1. ZrCr2SiC4 (space group No. 156): HSE06 formation energy 0.50 eV atom⁻¹
2. MgYAu2 (space group No. 225): GGA-PBEsol formation energy -0.78 eV atom⁻¹
3. ScCuGa2 (space group No. 166): PET-MAD-S 1.6 (machine-learned potential) formation energy -0.46 eV atom⁻¹
4. Zr2ZnGa (space group No. 123): GGA-PBEsol (remark: without LO-TO splitting) highest-frequency Γ mode without LO–TO splitting 215 1/cm
5. BaAu2O4 (space group No. 88): PBE0 calculated electronic band gap 3.84 eV
6. NaLaOsH6 (space group F-43m): GGA-PBEsol frequency of the lowest Γ-point optical mode (negative values denote imaginary frequencies) 137.7 1/cm, ε_∞ (isotropic average) 5.460, isotropically averaged refractive index n(λ → ∞) 2.337, birefringence Δn (n_e − n_o) 0.000
7. Ta2W4Ti (space group No. 166): PET-MAD-S 1.6 (machine-learned potential) G_VRH 75.01 GPa, modulus of elasticity (Hill average) 198.8 GPa, C11 294.8 GPa, C12 141.5 GPa, C13 131.6 GPa, C33 305.1 GPa
8. Pt8SnGe (space group No. 12): BEEF-vdW electronic density of states near the Fermi level (within about 0.2 eV) 0.548 states/eV per atom
9. MnRh2Al3 (space group No. 123): HSE06 formation energy -0.92 eV atom⁻¹
10. In3Se2S2 (space group No. 12), biaxial ε_∥ = -4.5%, (001) plane: HSE06 electronic density of states near the Fermi level (within about 0.2 eV) 0.176 states/eV per atom, E_strained − E_unstrained 32.85 meV per atom, mean in-plane normal stress in the tension-positive convention -5.050 GPa
11. Cd6SeTe5 (space group P3m1): GGA-PBEsol frequency of the lowest Γ-point optical mode (negative values denote imaginary frequencies) 18.42 1/cm, mean κ_lat (T = 300 K) 3.805 W/m-K, κ_lat ⊥ c at 300 K 3.890 W/m-K, direction-averaged lattice contribution to the thermal conductivity at 300 K with every element isotopically pure 3.855 W/m-K
12. CsRbTe (space group F-43m): MACE-MPA-0 (machine-learned potential) average volume per atom 55.4 Å³/atom
13. NaRbSeO4 (space group No. 82): SevenNet-0 (machine-learned potential) bulk modulus B 22 GPa
14. Ba2Pt (space group No. 166): r²SCAN basal-plane ρλ 39.63 10⁻¹⁶ Ω m², ρ_0 × λ (∥ c) 33.71 10⁻¹⁶ Ω m²
15. LuCu2GaS4 (space group No. 82): MVS electron effective mass 0.33 m_e
16. Pt2PdGa (space group No. 69): vdW-DF3-opt1 electronic density of states near the Fermi level (within about 0.2 eV) 0.598 states/eV per atom